Calculated properties

LAK ΔSCF on r²SCAN geometries predicts that a Zn atom (neighbours O at 1.94, 1.95, 1.96 and 2.06 Å; nearest metal Ga at 2.98 Å) in In-Ga-Zn oxide (amorphous, 1:2:1 metal atomic ratio) (defect-free quenched configuration #7) (remark: not checked against measurements; a learned potential made the glass) has a Zn 2p core-level binding energy shift relative to the Zn average in the defect-free film of -0.12 eV.
HISS predicts that O_i near the a-HfO$_{2}$/a-Al$_{2}$O$_{3}$ interface (within the a-Al$_{2}$O$_{3}$ film, 1.9 Å away from interface no. 1, (1 Al, 2 Hf)-coordinated at net charge +2, (2 Al, 1 Hf)-coordinated at net charge -2) (remark: one site in one model; a metastable level in HSE06; the defect moves or rebonds away from this site; its depth differs with its charge; the same calculation in HSE06 missed its lab check) has a (0/-1) charge transition level above the VBM of amorphous HfO$_{2}$ of 3.74 eV.
r²SCAN predicts that $\mathrm{Mg_{Al}}$-$\mathrm{H_{i}}$ in θ-Al$_{2}$O$_{3}$ (C2/m, #12) (charge 0, C1 symmetry, local vibrational mode: the 2nd highest of 2, a bend or wag of H across its bond to O) has a harm. freq. of 1236 cm^-1 and a harmonic wavenumber after ¹⁶O → ¹⁸O isotopic substitution of one oxygen atom 0.99 Å from the defect's hydrogen of 1234 cm^-1.
ωB97X-D3(BJ) predicts that the gas-phase ligand exchange Ir(CH2CHCHCH2)Cp + AlCl3 → Ir(CH2CHCHCH2)Cl + AlCpCl2 has an Ir-Cl distance (new bond, first product) of 2.23 Å, an Ir-Cl Mayer BO (bond formed, product 1) of 0.97, a Hirshfeld charge q(Ir) in the first product of 0.16 e, a distance between the newly bonded Al and C atoms in the second product of 2.19 Å, a second-product Mayer bond order for the newly created Al–C bond of 2.18 and a partial atomic charge of aluminum in the second product (Hirshfeld method) of 0.46 e.